First-principles data

We ran optB88-vdW on the indium selenide InSe in C2/m (ε_biax = +0.75% in the (100) plane) (remark: doubtful: it relaxed to a cell whose proportions differ from the given one's by over 8%) and found that its theoretical VBM–CBM gap is 0.74 eV. When unstrained InSe (γ, R3m) is measured, the band gap is 1.26 eV (single crystal, 300 K, direct).
When PtCo2 in Cmcm is calculated with PBEsol+DMFT, the largest local d moment surviving at long times in the paramagnet is 1.213 Bohr magnetons, the max. instantaneous d moment is 1.772 Bohr magnetons and the mass enhancement m*/m is 2.902.
We ran r2SCAN+SOC on the calcium indium tin oxide CaIn₂SnO₆ in R3 (at 9 gigapascals) and found that its theoretical VBM–CBM gap is 2.71 eV.
We ran r2SCAN50+SOC on the calcium tin oxide CaSnO₃ in Imma and found that its theoretical VBM–CBM gap is 7.41 eV. In the lab, CaSnO3 (perovskite, Pnma) shows an optical gap of 4.44 eV.
We ran r2SCAN+D3(BJ) on SrLiBi in I41md and found that its conduction-band effective mass is 0.80 m0.
We ran DD-r2SCANH on Au2Al2STeSe2 in C2 and found that its theoretical VBM–CBM gap is 2.25 eV.
When Ti₆N₂O in P3̄1m is calculated with HSE06 (remark: doubtful: it includes the strain energy of another functional's geometry), the formation energy from the elements is -1.58 eV/atom.
We ran PBEsol on Cu2MgSnS4 in I-42m and found that its lowest zone-centre optic mode frequency (negative when imaginary) is 70.92 cm^-1.
When Zn₄OTe₃ in P4̄3m (ε_biax = +1.5% in the (001) plane) is calculated with HSE06 (remark: doubtful), the theoretical VBM–CBM gap is 0.48 eV.
When open-framework Si (Si24) in Cmcm ([010]–[001] shear strain: +2.25%) is calculated with HSE06, the average nearest-neighbor distance ⟨dNN⟩ is 2.340 Å, the min. Si–1NN distance is 2.333 Å and the maximum first-shell bond length around silicon is 2.384 Å.
When the lithium iridium sulfide LiIrS₂ in P3m1 is calculated with PBEsol, the elastic stiffness coefficient c13 is 46.10 GPa, the elastic stiffness coefficient c33 is 80.25 GPa, the elastic stiffness coefficient c44 is 4.69 GPa and the Poisson's ratio (Hill) is 0.378.
When the lithium rhodium silicide LiRh₂Si in Fm3̄m is calculated with r2SCAN, the lowest zone-centre optic mode frequency (negative when imaginary) is 230.0 cm^-1.
We ran PBEsol on In₃Lu₆PN₂ in C2/m and found that its average DOS within approximately ±0.4 eV of the Fermi level is 0.405 states/eV per atom, its Hill shear modulus is 52.96 GPa, its modulus of elasticity (Hill average) is 132.3 GPa, its Poisson's ratio (Hill) is 0.249, its longitudinal sound velocity vl (polycrystalline) is 3.996 km s⁻¹ and its aggregate shear-wave velocity VS is 2.311 km s⁻¹.
When Zn₂Cd₃Se₄Te in Cm (at 2 gigapascals) is calculated with HISS, the theoretical VBM–CBM gap is 2.01 eV.
When the cesium gold arsenide Cs₂AuAs in Cmcm is calculated with PBEsol, the hole conductivity effective mass (directional harmonic mean) is 0.805 m0, the Hill shear modulus is 6.06 GPa, the modulus of elasticity (Hill average) is 16.31 GPa, the Poisson's ratio (Hill) is 0.346 and the longitudinal sound velocity vl (polycrystalline) is 2.009 km s⁻¹.
When Mn₃Zn₂Al intermetallic in Cmmm is calculated with PET-OMat-S (machine-learned potential), the lowest zone-centre optic mode frequency (negative when imaginary) is 130.7 cm^-1.
We ran PBEsol on SnGe₃Si₂N₈ in R3̄m and found that its K0 is 245 GPa.
When PdRh₃ intermetallic in P6̄m2 is calculated with PBEsol, the average DOS within approximately ±0.2 eV of the Fermi level is 1.758 states/eV per atom, the Fermi-surface average of vF is 3.135 10⁵ m/s, the Drude ħω_p (rms average over x, y and z) is 6.800 eV, the in-plane Drude plasma frequency is 6.709 eV, the ħω_p,c is 6.978 eV and the direction-averaged resistivity scaling figure of merit (ρ0λ) is 4.580 10⁻¹⁶ Ω m².
When PdAg₇ intermetallic in Fm3̄m is calculated with GFN1-xTB (tight binding), the Hill shear modulus is 25.16 GPa, the modulus of elasticity (Hill average) is 70.42 GPa, the elastic stiffness coefficient c11 is 137.8 GPa, the elastic stiffness coefficient c12 is 106.2 GPa, the elastic stiffness coefficient c44 is 34.36 GPa and the Poisson's ratio (Hill) is 0.400.
We ran r2SCAN+D3(BJ) on the indium tantalum niobium oxide In₂TaNbO₈ in P2 and found that its theoretical VBM–CBM gap is 3.96 eV.
We ran rVV10 on PdSiS3 in C2/m and found that its K0 is 30 GPa.
We ran r2SCAN on TaCsOBr₂Cl₂ in C2 and found that its ε∞ (isotropic average) is 3.491 and its n∞ (orientational average) is 1.868.
When Ag₂SrGeS₃Se in P1 is calculated with r2SCAN, the formation energy from the elements is -0.87 eV/atom.
When In₂MgSiO₆ in R3̄ is calculated with LDA, the mean atomic volume is 9.9 Å3/atom.